DFT results

a near-interfacial regular In-O bond in model 2 of the amorphous SiO2/InGaZnO4 stack, both layers being amorphous (0.2 Å into the amorphous SiO2 from interface 2, total charge 0, reaction: In-O + H2O → In-OH + H-O) was studied in DFT-r2SCAN (remark: one path at one site in one model; the bonds that change differ from those named; not checked against measurements), where its ΔE_TS vs. neutral site + H2O(g) equals 0.76 eV and its FS energy referenced to the separated reactants, neutral site and gas-phase H2O equals 0.24 eV.
Tricarbonyl(cycloheptatriene)molybdenum adsorbed on a full inhibitor layer of aniline (bound by aniline → C6H6N* + ½ H2; 2.0 per nm²) on bare W(110) (1.48 nm² cell, gas at 10 Pa) was studied in transition-state theory on optB88-vdW//r2SCAN+rVV10 (remark: not checked against measurements; with estimated vibrations), where its log10 of the fractional coverage of physisorbed or chemisorbed intact molecules in equilibrium with the gas at 250 °C, not counting reactions equals -6.4.
The etch step (*Ge)GeF3 + HF(g) + H2O(g) → *GeH + GeF4(g) + H2O(g) (HF breaking the last Ge-Ge back bond, with H2O as the proton's relay; once the site has reacted with 2 HF) on H-terminated Ge(100)-(2×1) (one H per dimer atom) (1.28 nm² surface cell) was studied in r2SCAN+rVV10 (remark: not checked against measurements), where its pre-reaction coadsorption energy of the two molecules (negative values indicate binding) equals -1.07 eV.
Within rev-vdW-DF2//r2SCAN+rVV10, the reaction Mo-[C3H7Si]* + MoO2Cl2 → Mo-MoOCl2(O[C3H7Si])* at a full inhibitor layer of trichloro(propyl)silane (bound by Si(nPr)Cl3 → SiC3H7* + 3 Cl*; 2.0 per nm²) on bare (110) face of molybdenum (1.54 nm² supercell) (remark: not checked against measurements; from a constrained structure, not a true saddle; the top may be a constrained point on the way into the layer) is found to have a ΔE‡ relative to the separated reactants of -0.40 eV.
Within DFT-r2SCAN, an In atom (bonded to 5 O; to 4 O without the defect; 3.08 Å from the defect) at an O vacancy holding one H (charge +1; as H on metal; the missing O was bonded to 3 In; nearest metals In at 1.6 Å, In at 2.2 Å, In at 2.4 Å, In at 3.1 Å and In at 3.8 Å) in amorphous In2O3 (a-In2O3) (remark: such values missed their lab check, which had only other elements; a learned potential made the glass; includes a lasting rearrangement of the glass) is found to have a C_Q(¹¹⁵In) of 159 MHz and a η_Q of 0.71.
Within r2SCAN+rVV10//rev-vdW-DF2, gaseous ZnC8H19NO in the saturated vapor over solid Zn2(C6H14NO)2(Et)2 (C6H14NO has SMILES CC([O-])CCN(C)C) (molecular solid, space group: P-1, formula units per primitive cell: 2) (remark: the same calculation in rev-vdW-DF2 missed its lab check on differences between like compounds; melting and decomposition are ignored; the volume may be wrong, to judge by measurements) is found to have a mole fraction at the temperature giving a vapor pressure of 1 Torr of 0.00063.
layered hexagonal (held flat) GaN with Sc on 25% of the cation sites, with the dopants filling adjacent basal planes in turn (stress-free, Ga36Sc12N48 cell) was studied in r2SCAN+rVV10, where its effective coordination number around Sc equals 4.2, its mean bond length of scandium atoms equals 2.045 Å, its effective coordination number around Ga equals 4.6, its mean bond length of gallium atoms equals 2.044 Å, its effective coordination number around N equals 4.5 and its mean bond length of nitrogen atoms equals 2.044 Å.
S on Si's site next to a vacancy of Si in diamond cubic Si (space group Fd-3m) (charge -1, spin 1/2, about Cs symmetry, nucleus: Si with 4 Si at 2.36 to 2.40 Å, 4.14 Å from the atom with the most spin, mean of 2 alike) was studied in PBEsol on HSE06 geometries (remark: not a gapped ground state in this method; sensitive to the k-mesh), where its N↑ − N↓ in the atom's Voronoi cell equals 0.015 electrons.
Within rev-vdW-DF2, the reaction Mo((CH3)3CN)2(N(CH3)2)2(g) + 2 SiHCl3(g) + 3 H2(g) → MoSi2(s) + 2 CH3C(CH2)CH3(g) + 2 CH3NCH2(g) + 6 HCl(g) + 2 NH3(g) (remark: this method missed its lab check, putting depositions too far uphill) is found to have an electronic energy change of the reaction, ΔE of 5.31 eV, a ΔG_rxn (200 °C, each gas at 1 bar) of 0.73 eV, a ΔG_rxn (300 °C, each gas at 1 bar) of -0.19 eV and a ΔG_rxn (400 °C, each gas at 1 bar) of -1.10 eV.
The reaction Sn* + F* + CH4(g) → Sn(CH3)* + HF(g) at a top Sn atom (originally bonded to 6 F) on SnF4 (001) (1.65 nm² surface cell) was studied in rev-vdW-DF2//r2SCAN+rVV10 (remark: not checked against measurements), where its reaction energy for uptake of the ligand equals 0.03 eV.
Within LAK on r2SCAN geometries, an O atom (bonded to 4 Zn; 3.49 Å from the defect) at an O vacancy (charge 0; the missing O was bonded to 4 Zn; nearest metals Zn at 1.5 Å, Zn at 1.8 Å, Zn at 2.0 Å, Zn at 2.4 Å and Zn at 3.2 Å) in amorphous In-Zn oxide (In:Zn = 1:5) (remark: such values missed their lab check; a learned potential made the glass) is found to have a C_Q(¹⁷O) of 3.00 MHz.
Within rev-vdW-DF2, SiF2 adsorbed on Ir(111), with a quarter layer of O in fcc hollows (2×2) (coverage 0.98 per nm², intact) (remark: a bond of the surface opens) is found to have a shortest Si(adsorbate)-Ir(surface) bond length of 2.37 Å.
The band of the Si-O stretch of OH bonded to Si (mixed with the motion of the slab's own bonds; the lower in wavenumber of 2 such; one mode per cell) at the reacting site before the step O-SiHCl2* + H2O → O-SiHCl(OH)* + HCl (earlier: SiHCl3 binds at O-H and loses Cl as HCl) on amorphous SiO2 with 4.1 OH per nm² (1.5 nm² cell) was studied in DFT-PBEsol (remark: such values missed their lab check in r2SCAN+rVV10; one small patch, and a learned potential made the glass), where its harmonic wavenumber equals 919 cm⁻¹.
SiF2* → SiF* + F* on the Si-terminated C54-TiSi2(111) surface was studied in RPBE//rev-vdW-DF2 (remark: not checked against measurements), where its ΔE_rxn (species adsorbed separately) equals 0.41 eV.
Within ωB97M-V without VV10//ωB97X-D3(BJ), gaseous Ta(NH2)5 (name: pentaamidotantalum) (remark: not checked against measurements) is found to have an isotropic static electronic polarizability of 14.3 Å3.
Within ωB97M-V/SMD//B3LYP-D4, the fourth transition state in the aqueous cleavage of the Si-O bond of SiF3-OSi(OH)3 (a cluster model of SiO2) by H3PO4 (3 further explicit waters, etchant at 1 mol/L, associative path; at this point: H transfer) is found to have a Wiberg bond index (WBI) for the Si-O bond to the departing group of 0.34, an IAO charge on the central Si atom of 1.97 e and an IAO partial charge of the leaving oxygen atom of -0.81 e.
wz-GaN with a cation-site Yb concentration of 4.17% (0 GPa, one Ga46Yb2N48 quasirandom supercell, lowest of the unconstrained ferroelectric switching paths found, 48 formula units) was studied in HSE06 on r2SCAN+rVV10 geometries (remark: 4f levels left out), where its computed E_gap (at the transition state) equals 3.0 eV.
An In atom (with a share of the trapped electrons; neighbours O at 2.12, 2.18, 2.20 and 2.33 Å; nearest metal In at 2.98 Å; 1.92 Å from the defect) at an O vacancy (charge 0; the missing O was bonded to 4 In; nearest metals In at 1.7 Å, In at 1.9 Å, In at 2.4 Å, In at 2.7 Å and In at 3.6 Å) in a-In–Ga–Zn–O with cation ratio In:Ga:Zn = 2:1:1 was studied in HSE06 ΔSCF on r2SCAN geometries (remark: not checked against measurements; a learned potential made the glass), where its In 3d core-level binding energy shift relative to the In average in the defect-free film equals 0.00 eV.
Within ωB97X-D3(BJ), the homogeneous gas reaction in which RhCl3 oxidatively adds HI to afford RhHCl3I is found to have a length of the iodine–hydrogen bond that reacts in the second reactant of 1.61 Å, an I-H Mayer BO (reacting bond, reactant 2) of 0.99 and a Hirshfeld partial charge on the I atom of the second reactant of -0.06 e.
Within RPBE, the (42-63) twin boundary in TaN of WC structure type (remark: not checked against measurements; a lower structure may exist) is found to have a W_sep (work of separation) of 2.94 J/m^2.
A Ga atom (bonded to 4 O; 2.93 Å from the defect) at interstitial H (charge -1; as a hydroxyl; nearest metals Zn at 2.6 Å, In at 2.8 Å, Ga at 2.9 Å, Ga at 2.9 Å and In at 3.1 Å) in low-density amorphous InGaZnO4 (5.53 g/cm³) was studied in DFT-r2SCAN (remark: not checked against measurements; a learned potential made the glass; it may ionize in a larger cell; metals trap two of the electrons, and in HSE06 such forms are almost never as stable as charge +1; without the cell's charged background, about 0.2 eV higher per unit of positive charge; with the core hole its sign may differ), where its Ga 1s binding energy shift without final-state effects, relative to the Ga average in the defect-free film equals -0.04 eV and its defect-induced initial-state shift in the Ga 1s binding energy of the same atom equals -0.01 eV.
P on Ti's site in amorphous Ti42C17N41 (mean over sites) was studied in RPBE on r2SCAN geometries (remark: not checked against measurements; a learned potential made the glass; sites were chosen for an easy hop of the host's atom), where its energy barrier for hopping into an adjacent Ti vacancy equals 1.47 eV.
The reaction O-H* + Hf(NMe2)4 → O-Hf(NMe2)3* + HNMe2 (Hf(NMe2)4 = tetrakis(dimethylamido)hafnium) at a full inhibitor layer of acetylacetone (enol) (bound by Hacac + OH* → C5H7O2* + H2O; 3.3 per nm²), less one molecule per cell, on amorphous HfO2 surface with an OH density of 6.7 nm⁻² (cell footprint 1.19 nm², gas pressure set to 10 Pa) was studied in transition-state theory on r2SCAN+rVV10 (remark: not checked against measurements; a surface atom is drawn up, over an unknown barrier; an unconfirmed saddle; one patch of a glass that a learned potential made; with estimated vibrations), where its activation energy for reaction out of the adsorbed state from the Arrhenius equation at 250 °C equals 1.37 eV, its log10 of the pre-exponential factor for the reaction from the adsorbed state in s⁻¹ at 250 °C equals 8.8, its log10 of the rate constant from the adsorbed state in s⁻¹ at 250 °C equals -4.4, its log10 of the backward rate constant (s⁻¹) at 250 °C equals 5.7 and its log10 of the reaction probability per impingement at T = 250 °C equals -17.3.
Within r2SCAN+rVV10, single In atom on free-standing monolayer 1H-MoS2 with a V_MoS6 vacancy complex (one Mo and its six S neighbours missing) (where the adatom comes to rest) is found to have a Bader effective charge of In, positive for electron loss of -0.02 e, a m_Hirshfeld(In) of 0.03 μ_B, a total magnetic moment of 1 μ_B and a r_min(In–Mo) of 3.01 Å.
Within DFT-HSE06, Cl_O in amorphous In-Zn oxide (In:Zn = 1:2) (at an O position whose bonds measured 1.96 and 2.03 Å to Zn and 2.06 and 2.46 Å to In before the defect was created) (remark: a learned potential made the glass; not checked against measurements; one site in one model; a lower form of another sort isn't counted) is found to have an energy change on filling the oxygen vacancy from ½Cl2 (charge 0 before and +1 after, Fermi level at the conduction band edge, negative if favourable) of -1.33 eV and an energy change on filling the oxygen vacancy from ½Cl2 (charge +2 before and +1 after, Fermi level at the conduction band edge, negative if favourable) of -3.25 eV.
the gas-phase ion-pair formation e⁻ + Rh(Me-amd) → Rh⁺ + Me-amd⁻ + e⁻ (Me-amd: N,N'-dimethylacetamidinato) was studied in r2SCAN-D4//ωB97X-D3(BJ) (remark: not checked against measurements; a ground state's spin is unsure; an atom's spin-orbit lowering may be too small), where its thermochemical threshold E_th(0 K) equals 8.95 eV.
Within DFT-r2SCAN, interstitial H in amorphous In-Ga-Sn-Zn oxide (In:Ga:Sn:Zn = 2:1:1:2) (charge state -1, H bonded to two Zn atoms (1.61 and 1.67 Å), closest O 2.56 Å away from H) (remark: a learned potential made the glass; this method's wavenumbers just missed their lab check) is found to have a highest hydrogen mode frequency, harmonic of 1778 cm⁻¹ and a QTAIM charge of H of -0.42 e.
The reaction AsH3(g) → AsH2* + H* (dissociative adsorption) at the two atoms of one dimer (bare As and bare As) on bare GaAs(001)-c(4×4) (β structure) (dimer located midway along its block, lateral cell area 1.28 nm²) was studied in r2SCAN+rVV10 (remark: not checked against measurements; other bonds change too), where its reaction energy with the separated reactants as the zero of energy, to the product equals 0.91 eV.
Within DFT-r2SCAN, the (V_C–N_C) defect complex in C (space group No. 227) (lowest-energy configuration for each charge state) is found to have a (0/−) charge transition level above the VBM of 2.14 eV, a linear pressure coefficient of ε(0/-1) − E_VBM of -1 meV/GPa and a ∂(E_CBM − ε(0/-1))/∂P of 6 meV/GPa.
Within DFT-r2SCAN, Hf0.5Zr0.5O2:Lu,Ta (6.25 and 6.25 cat%, respectively) in the monoclinic P21/c phase (fully relaxed, single Hf14Zr14Lu2Ta2O64 SQS) (remark: not checked against measurements) is found to have a pseudocubic lattice parameter, shortest axis of 5.136 Å, a second-longest pseudocubic lattice parameter of 5.203 Å and a longest pseudocubic lattice constant of 5.314 Å.
Within DFT-r2SCAN, the Σ3 (112)[1-10] symmetric tilt CSL boundary in CsCl-type RuAl with Ru substituted by Ta (solute swapped for a Ru atom 1.3 Å from the plane of the boundary, one per 0.87 nm² of boundary area) (remark: not checked against measurements; the host has moments that may be an artifact) is found to have a segregation energy relative to a substitutional site in bulk RuAl (negative = favorable segregation) of -0.72 eV.
Within PBEsol on r2SCAN+rVV10 geometries, C on the N site at the 180° domain boundary on the (11-20) plane in wurtzite AlN (armchair inversion domain boundary, supercell charge -1, wall cross-section 107 Å² per defect, wall advancing without bending) (remark: not checked against measurements; uncorrected for its images' field, which can attract the wall) is found to have an activation energy for the domain wall to step through the defect (easier direction) of 1.720 eV, a domain-wall step barrier through the defect, harder direction of 1.720 eV, an overall energy barrier for the domain wall to pass the defect, easier direction of 1.920 eV and a largest overall uphill energy for the domain wall to get past the defect, harder of the two directions of 1.921 eV.